First-principles data

| compound | space group | theory | calculated energy gap [eV] |
|---|---|---|---|
| tetragonal Ba6SnSiO2 | P4/mmm, tetragonal | B1WC | 0.0 |